Calculated properties

* CoMnO3 [R-3]: r²SCAN Curie temp. 351 K, molecular-field ordering temperature 444 K, magnon energy bandwidth 104 meV; vs experiment: Curie temperature 394 K
* CrFe14Zn [Cmmm]: r2SCAN+SOC anisotropy constant K 0.50 MJ/m³, magnetocrystalline anisotropy (MCA) 0.039 meV per magnetic atom, μ₀H_K 0.61 T, magnetic hardness parameter κ 0.39, theoretical maximum energy product 698 kJ/m³
* Sc2Zr8O19 [P-4m2], negative charge carriers (e⁻): HSE06+SOC maximum PF/τ at 300 K 2.3 ×10¹⁰ W/(m K² s), maximum PF/τ at 600 K 4.6 ×10¹⁰ W/(m K² s), maximum PF/τ at 900 K 6.7 ×10¹⁰ W/(m K² s)
* Ba3Lu2IrO9 [P-3m1], 193Ir Mössbauer spectrum: r²SCAN quadrupole splitting ΔEQ of Ir 0.25 mm/s, principal component of the electric field gradient at the iridium site 1.59 ×10²¹ V/m², EFG asymmetry parameter η at the Ir site 0.37
* Sr5NbN4F2 [Amm2]: r²SCAN first-neighbor distance r(Nb–N) 1.96 Å, first-neighbor distance r(Sr–N) 2.44 Å, first-neighbor distance r(Sr–F) 2.54 Å
* Ba2ZnGa [R3m]: r2SCAN+rVV10 resistivity–mean free path product along the worst axis 190 ×10⁻¹⁶ Ω m²
* MoFe2Rh5 [I4/mmm]: r2SCAN+SOC m_orb(Fe) for M ∥ c 0.057 μB, orbital moment of Fe for a-axis magnetisation 0.062 μB
* Ba2IrN2 [I4/mmm]: r²SCAN magnitude of CQ(Ir) 1495 MHz, highest ν_NQR(Ir) 747 MHz
* PdSnS3 [C2/m]: r2SCAN+rVV10 and r2SCAN polaron-renormalized hole effective mass 1.4 m₀
* LuBiO4 [C2/c], hole transport: HSE06+SOC Seebeck coefficient S at T = 300 K and doping concentration 1e+18 cm⁻³ 668 μV K⁻¹, Seebeck coefficient S at T = 300 K and doping concentration 1e+19 cm⁻³ 470 μV K⁻¹, Seebeck coefficient S at T = 300 K and doping concentration 1e+20 cm⁻³ 277 μV K⁻¹, Seebeck coefficient S at T = 300 K and doping concentration 1e+21 cm⁻³ 114 μV K⁻¹
* GaVO3 [P21/m]: r2SCAN+SOC V orbital magnetic moment (spin quantization axis along [1 0 0.02]) -0.035 μB, V orbital magnetic moment (spin quantization axis along [−0.14 1 −0.61]) -0.024 μB
* AlPO4(10−12) with a Rh(111) overlayer: r2SCAN+rVV10 (remark: this method failed a lab check: a work of adhesion's change between two substrates) interface separation energy 0.88 J/m^2, metal–substrate work of adhesion Wa (not exceeding 2σ_metal) 0.88 J/m^2, Young contact angle θY 132 deg
* Cu2HfTe2S [C2/m], vacancy on the S sublattice: HSE06 (remark: further charges may be stable) (+2/0) thermodynamic transition level above the valence band edge 0.05 eV, (+2/0) thermodynamic transition level below the conduction band edge 0.36 eV
* Sr5Co3F19 [Cc]: HSE06 calculated Eg (direct) 3.75 eV
* LaYCo8B2 [P6/mmm]: r²SCAN DOS spin polarization at EF -43 %
* Rb6I5 [C2/m]: r2SCAN+rVV10 calculated VBM–CBM gap 0.6 eV